RPBE//r²SCAN+rVV10 run on ZnF2 surface with (110) orientation, reaction Zn* + F* + H(Me2amd)(g) → Zn(Me2amd)* + HF(g) (Me2amd = N,N'-dimethylacetamidinate) at a top Zn atom (originally bonded to 5 F), 1.65 nm^2 surface supercell (remark: not checked against measurements) finished: reaction energy of the ligand's uptake = 0.77 eV
scalar-relativistic r²SCAN run on isolated neutral S–I diatomic system, lowest state identified, negative values mean the iodine end is negative finished: dipole moment at a separation of 1.2 Å = -0.23 D, dipole moment at a separation of 1.3 Å = -0.15 D, dipole moment at a separation of 1.4 Å = 0.08 D, dipole moment at a separation of 1.5 Å = 0.38 D, dipole moment at a separation of 1.6 Å = 0.67 D, dipole moment at a separation of 1.8 Å = 1.12 D
r2SCAN run on amorphous In-Ga-Zn oxide (In:Ga:Zn = 1:2:1), O atom (bonded to 2 In and 1 Ga; 3.30 Å from the defect) at an O vacancy (charge +2; the missing O was bonded to 1 In and 2 Ga; nearest metals In at 1.8 Å, Ga at 2.1 Å, Ga at 2.9 Å, Zn at 3.2 Å and Ga at 3.3 Å) (remark: such values missed their lab check; a learned potential made the glass) finished: NQCC C_Q for ¹⁷O = 5.46 MHz, quadrupolar asymmetry parameter ηQ = 0.30
HSE06 on r²SCAN geometries run on InGaZnO4 in the amorphous phase, O atom (bonded to 2 In and 1 Zn; 3.99 Å from the defect) at an O vacancy (charge +2; the missing O was bonded to 3 In and 1 Zn; nearest metals In at 2.2 Å, In at 2.4 Å, Zn at 2.5 Å, In at 2.5 Å and Zn at 3.1 Å) (remark: such values missed their lab check; a learned potential made the glass) finished: NQCC C_Q for ¹⁷O = 4.50 MHz
r²SCAN+rVV10//rev-vdW-DF2 run on reaction Mo(Cp)* → Mo* + (Cp)* on Mo(321) (remark: this method puts whole depositions too far uphill) finished: reaction energy for separately adsorbed reactants and products = -0.15 eV
LAK + defect scattering theory run on columbium in #229, silicon substitutional (Si_{Nb}) finished: Δρ0/c in the dilute limit = 5.34 μΩ cm per at.%
r²SCAN with semicore states run on amorphous indium gallium oxide with an atomic In:Ga ratio of 1:1, O atom (bonded to 3 In and 1 Ga at 1.85 to 2.24 Å), quenched, defect-free, sample ID 1 (remark: such values missed their lab check; a learned potential made the glass) finished: NQCC C_Q for ¹⁷O = 4.58 MHz
transition-state theory on r²SCAN+rVV10 run on clean Ru(0001) surface, reaction [C6H15O3Si]* + Ru(PhEt)(Et-chd) → [C6H15O3Si]Ru(PhEt)* + Et-chd (Ru(PhEt)(Et-chd) = (1-ethyl-1,4-cyclohexadiene)(ethylbenzene)ruthenium) at a full inhibitor layer of trimethoxy(propyl)silane (bound by Si(nPr)(OMe)3 → SiC6H15O3* + ½ H2; 1.9 per nm²), cell footprint 1.57 nm², gas pressure set to 10 Pa (remark: not checked against measurements; a spectator ligand has slipped on or left its metal; from a constrained structure, not a true saddle; the products lie above the transition state; with estimated vibrations) finished: log10 of the site-normalised net rate (s⁻¹) at 150 °C, parallel reactions not considered = -24.1, log10 of the site-normalised net rate (s⁻¹) at 250 °C, parallel reactions not considered = -19.5, log10 of the site-normalised net rate (s⁻¹) at 350 °C, parallel reactions not considered = -16.3
r²SCAN ΔSCF on r²SCAN+rVV10 geometries run on pristine AlN (10-10) facet, surface Al atom (bonded to 3 N, and to Br of the adsorbate; 0.1 Å above the adsorbate-free surface's top heavy atom) beside reacted HBr (split into Br (on Al) and H (on N)), adsorbed at an areal density of 1.08/nm² (remark: its lab check passed, but had no case like this; its calibration, in a metal, may not carry over; other products may be lower) finished: BE(Al 2p3/2) relative to E_vac of the surface prior to adsorption (single-line experimental calibration) = 78.32 eV
rev-vdW-DF2//r²SCAN+rVV10 run on bare TiN(100), reaction Mo(PhEt)2 → C16H19Mo* + H* (by C-H scission, on the surface's metal atoms; Mo(PhEt)2 = bis(ethylbenzene)molybdenum) at a full inhibitor layer of butanal (bound by butanal → C4H7O* + ½ H2; 5.6 per nm²), less one molecule per cell,, 1.78 nm² cell (remark: not checked against measurements; from a constrained structure, not a true saddle) finished: apparent activation energy relative to the separated reactants = 1.85 eV, ETS − EIS, with the adsorbed state as initial state (IS) = 2.62 eV, increase in TS energy caused by the inhibitor, relative to the uninhibited surface, each at its best site = 1.67 eV
ωB97M-V/C-PCM//B3LYP-D4 run on aqueous-phase cleavage of the SiH2-Si backbond by HF on an edge of the H-capped Si10 cage model of Si(100), 3 additional explicit water molecules, 1 M etchant, direct pathway without adduct formation (remark: this method missed its lab check) finished: ΔG‡ at 25 °C (maximum rise in G from the reactants or any prior minimum) = 119.1 kJ mol⁻¹, log₁₀(k_TST/s⁻¹) per bond (25 °C, [etchant] = 1 M) = -8.1
r²SCAN + T-matrix and Boltzmann transport run on α-beryllium monoxide, phosphorus atom occupying an oxygen lattice site (P_{O}), N_defect = 1e20 cm^-3, charge state -1, free-carrier scattering omitted (remark: this method missed its lab check on dopants that give free carriers; the defect's scattering is probably a little low; the change in the bonds probably reaches beyond the atoms calculated) finished: 300 K lattice thermal conductivity k⊥c = 172 W/mK, κL ∥ c at 300 K = 183 W/mK
r2SCAN run on hexagonal lanthanum sesquioxide, cobalt atom occupying a lanthanum lattice site (Co_{La}), lowest formation energy configuration for each q (remark: not checked against measurements) finished: relaxation volume for q = -1, EF at the VBM = -3.1 Å³, defect relaxation volume in charge state -1 at EF = E_CBM = -3.4 Å³
r²SCAN ΔSCF run on α-quartz silicon(IV) oxide in #154, hafnium-arsenic pair (Hf_{Si}–As_{Si}), charge +1, atom: O with 1 As at 1.67 Å and 1 Hf at 1.99 Å, 1.7 Å from the defect (remark: such values missed their lab check) finished: O 1s core-level shift relative to the perfect crystal = 1.28 eV, initial-state O 1s binding-energy shift with respect to the pristine crystal = 2.13 eV, ΔEB(O 1s) due to final-state effects (vs. the pristine host) = -0.85 eV
transition-state theory on r²SCAN+rVV10 run on single Rh adatom at a close-packed step on the Cu(100) surface (remark: this method missed its lab check on barriers; the adatom is metastable, as it's lower once it enters or rearranges the surface; the prefactor is assumed, and may be tenfold off) finished: push-out rate per path for descending the step at 25 °C = 8900 s⁻¹, push-out rate per path for descending the step at 100 °C = 490000 s⁻¹, push-out rate per path for descending the step at 250 °C = 4.7e+07 s⁻¹, push-out rate per path for descending the step at 400 °C = 5.8e+08 s⁻¹
r²SCAN+rVV10 run on SiCl4 adsorbed on a free monolayer of MoS2, coverage 0.72 per nm², intact (remark: not checked against measurements) finished: E_ads (negative for stable adsorption) = -0.38 eV
r²SCAN+rVV10 run on Nb2O5 glass, one H2 molecule, single-cell bottleneck in a ring containing 6 niobium and 6 oxygen atoms, center-to-nearest-atom distance 1.95 Å in the pristine glass, closest approach 1.93 Å between H and O, evaluated at the transition state (remark: a learned potential made the glass) finished: total Bader charge of the molecule = 0.00 e, bond length r of the molecule = 0.748 angstrom, maximum atomic displacement of the glass = 0.44 angstrom, host strain energy = 0.36 eV
r²SCAN+rVV10 run on free-standing rutile (P42/mnm) TiO2(100) slab with 6 cation layers, (2×2) cell, 1 H2O(ads)/54 Å² on each side (remark: not checked against measurements) finished: layer-averaged cation Bader charge (cation layer 1 from the surface, mean of top and bottom) = 2.29 e, layer-averaged cation Bader charge (cation layer 2 from the surface, mean of top and bottom) = 2.35 e, layer-averaged cation Bader charge (cation layer 3 from the surface, mean of top and bottom) = 2.36 e
r²SCAN+rVV10 run on Si(100)-(2×1) slab fully Cl-capped at the dimers, one Cl per dimer atom, etch step (*Si)2GeCl2 → the surface without it + GeCl2(g) (GeCl2 leaving; once the site has reacted with 1 Cl2; Ge in place of the reacting Si atom), 1.18 nm^2 surface supercell (remark: this method missed its lab check on desorption; includes the strain of a crowded layer) finished: ΔEr for forming the separated products = 0.79 eV, reaction energy of the product desorption step = 0.39 eV
r²SCAN+rVV10 run on wz-AlN with a cation-site Er concentration of 50%, 0 GPa, one Al24Er24N48 quasirandom supercell, spatially uniform +P to −P switching through P6_3/mmc (remark: this method missed its lab check; real films switch at far lower fields) finished: intrinsic Ec from the steepest slope of the path (forward) = 14.3 MV/cm, ideal coercive field from the steepest point of the switching energy profile, backward = 14.5 MV/cm
r²SCAN on HSE06 geometries run on β-trisilicon tetranitride, carbon-boron pair (C_{Si}–B_{Si}), charge 0, spin 1/2, about C1 symmetry, nucleus: N with 3 Si at 1.73 Å, 2.8 Å from the atom with the most spin finished: e²Qq/h (¹⁴N) = -2.25 MHz, integrated spin magnetization in the atom's Voronoi volume = 0.017 electrons
PBE0-D3(BJ)//ωB97X-D3(BJ) run on H⁺ fragment ion production via e⁻ + SnH(SiH3) → Sn(SiH3) + H⁺ + 2e⁻ in the gas phase (remark: not checked against measurements) finished: thermochemical threshold at 0 K = 16.10 eV
HSE06 (relaxed in HSE06) + transition-state theory with r²SCAN prefactors run on H interstitial in 1:3:6 (In:Ga:Zn) amorphous In-Ga-Zn oxide, 154-atom cell, configuration 6 (remark: a learned potential made the glass; the activation energy is too high, to judge by measurements) finished: log D (base 10, D in cm²/s) for the +1 charge state at 100 °C = -14.1, log D (base 10, D in cm²/s) for the +1 charge state at 200 °C = -11.4, log D (base 10, D in cm²/s) for the +1 charge state at 300 °C = -9.7, log D (base 10, D in cm²/s) for the +1 charge state at 400 °C = -8.5
r2SCAN run on amorphous indium zinc oxide with an atomic In:Zn ratio of 1:3, O atom (bonded to 2 In and 2 Zn; 2.64 Å from the defect) at an O vacancy (charge +2; the missing O was bonded to 1 In and 4 Zn; nearest metals Zn at 2.0 Å, Zn at 2.0 Å, In at 2.3 Å, Zn at 2.8 Å and Zn at 2.9 Å) (remark: such values missed their lab check; a learned potential made the glass; the sign means little, as η is near 1) finished: NQCC C_Q for ¹⁷O = 2.87 MHz, quadrupolar asymmetry parameter ηQ = 0.99
rev-vdW-DF2 run on the reaction AlClI2* → AlI2* + Cl* on Al-terminated θ-CuAl2(001) (remark: this method missed its lab check) finished: Ea from the adsorbed reactant = 0.33 eV, transition-state energy relative to the gas-phase reactant = -1.78 eV
r2SCAN run on amorphous In-Ga-Zn oxide (In:Ga:Zn = 3:1:1), Ga atom (bonded to 5 O; 3.97 Å from the defect) at interstitial H (charge -1; as H on metal; nearest metals In at 1.8 Å, In at 2.2 Å, Ga at 2.9 Å, In at 3.0 Å and Zn at 3.7 Å) (remark: such values missed their lab check; a learned potential made the glass; usually not the lowest form at this charge; includes a lasting rearrangement of the glass) finished: ⁷¹Ga C_Q = 15.7 MHz, quadrupolar asymmetry parameter ηQ = 0.54
HSE06 on r²SCAN geometries run on a-InGaZnO (In:Ga:Zn = 1:1:2), In atom (neighbours O at 2.09, 2.12, 2.14 and 2.20 Å; H at 1.85 Å; nearest metal Zn at 2.97 Å; 1.85 Å from the defect) at an O vacancy holding one H (charge +1; as H on metal; the missing O was bonded to 1 In, 1 Ga and 2 Zn; nearest metals Zn at 1.6 Å, In at 2.0 Å, Ga at 2.5 Å, Zn at 3.1 Å and Zn at 3.3 Å) (remark: such values missed their lab check, which had only other elements; a learned potential made the glass; includes a lasting rearrangement of the glass) finished: ¹¹⁵In NMR quadrupolar coupling parameter C_Q = 154 MHz, quadrupolar asymmetry parameter ηQ = 0.61
HSE06-D3(BJ)//r²SCAN+rVV10 run on (100) surface of HfF4 with one extra HfF4 unit, reaction Hf* + F* + Al(CH3)3(g) → Hf(CH3)* + AlF(CH3)2(g) at the added Hf atom (originally bonded to 6 F), 1.52 nm^2 surface supercell (remark: not checked against measurements) finished: reaction energy of the ligand's uptake = 0.18 eV
r²SCAN+rVV10 run on Zn/Si co-substituted wurtzite AlN with cation-site fractions of 16.7% Zn and 16.7% Si, (0001) growth plane, +2% biaxial strain, disorder represented by a single quasi-random Al32Zn8Si8N48 supercell finished: ECN of N = 3.7, mean bond length at N sites = 1.883 angstrom
r²SCAN+rVV10 run on iridium (111) surface, bare before adsorption, with 5.2 × 10¹⁴ S atoms/cm² adsorbed, 0.76 nm^2 surface supercell (remark: this method missed its lab check on level shifts) finished: work function = 5.15 eV, Φ(modified) − Φ(unmodified) = -0.50 eV
r²SCAN+rVV10 run on a-SiC:H with 42 at.% H (modeled as Si40C44H60), one Ne atom, most stable site in a single supercell, center 2.13 Å from the nearest unperturbed host atom, shortest guest–host distance d(Ne–H) = 2.15 Å (remark: not checked against measurements; the glass is a bond-switching model) finished: binding energy of the dissolved species in the host (free gas as zero, negative if bound) = -0.04 eV, zero-point energy (ZPE) contribution to the energy of solution = 0.02 eV
r²SCAN+rVV10 run on a shorted capacitor of polar (Pca21) Hf0.5Zr0.5O2 (001) between NbN(001) electrodes, 8 cation planes thick, ordered alloy, rock-salt NbN strained to fit the film, abrupt single-domain model, polarization counted from cubic fluorite, at the interface that the polarization points away from (remark: not checked against measurements; the electrode is strained by up to 6.6%; the film became distorted at an interface; the film reconstructed here) finished: interfacial Hf–N contact density (Hf in the film, N in the electrode) = 3.8 per nm², min. contact length (film Hf to electrode N) = 2.53 angstrom, ⟨d⟩ of Hf(film)–N(electrode) contacts = 2.59 angstrom, interfacial Zr–Nb contact density (Zr in the film, Nb in the electrode) = 11.4 per nm², min. contact length (film Zr to electrode Nb) = 3.17 angstrom, ⟨d⟩ of Zr(film)–Nb(electrode) contacts = 3.40 angstrom